Computed values

(110) L21 SnZrCo2 surface
functional: r²SCAN
adsorption energy E_ads of F at the r2SCAN level: -1.823 eV

HfCrGe2 (Pbam), (001) surface
functional: r²SCAN
adsorption energy E_ads of F at the r2SCAN level: -2.278 eV

LaHfN2 (R-3m), (10-14) surface
functional: r²SCAN
adsorption energy E_ads of F at the r2SCAN level: -2.852 eV

(001) Ga2Co3Mn3 surface (Pmmm)
functional: r²SCAN
adsorption energy E_ads of F at the r2SCAN level: -1.618 eV